First-principles data

Q: What does BEEF-vdW give for stannite-type copper manganese tin sulfide (biaxially strained by +1.5% in the (110) plane)?
A: The calculated energy gap is 0.00 eV.
In experiments on unstrained Cu2MnSnS4 (stannite, I-42m), the band gap is 1.59 eV (direct).

Q: What does PET-OMAD-S (machine-learned potential) give for Sn₂TiHfC₄ [P3m1] (biaxially strained by -1% in the (11-20) plane)?
A: The V/N is 15.0 Å³/atom.

Q: What does HSE06 hybrid DFT give for Y2Cu3Zn [R-3m]?
A: The V/N is 18.0 Å³/atom.

Q: What does HSE06 hybrid DFT give for Al₂PtCo [P2₁]?
A: The calculated energy gap is 0.00 eV.